Simulation summary

At the PBE0-D3(BJ)//ωB97X-D3(BJ) level, the gas-phase dissociative ionization e⁻ + nOctSH → CH3CH2CH2CH2CH2CH2CH2⁺ (rearranged) + CH2SH + 2 e⁻ (parent molecule: 1-octanethiol) (remark: not checked against measurements) shows a thermochemical threshold at 0 K of 10.18 eV.